Computed values

Zn₂CdSb₂P₄ [P4̄2m, No. 111] was studied in DFT (LDA), where its D(E) averaged from about 0.4 eV below to about 0.4 eV above E_F equals 0.227 states/eV per atom. Within PBE+rVV10L, Fe [Fm-3m] (remark: doubtful) is found to have a D(E) averaged from about 0.2 eV below to about 0.2 eV above E_F of 1.676 states/eV per atom and a mean magnitude of the group velocity on the Fermi surface of 3.656 10⁵ m/s. Within r2SCAN0, a neutral Hg-on-Cd antisite in CdHgSe2 [P3m1] (36-atom cell) is found to have a calculated widest gap in the density of states around E_F of 1.456 eV and a calculated energy separation between the highest filled and lowest empty states of 1.456 eV. Within DFT-PBE, the (11-20) surface of CuZn [R-3m] (7.9 Å film) is found to have a calculated electronic band gap of 0.0 eV. When bulk CuZn (Pm-3m) is measured, the band gap is 0 eV (metallic, no gap).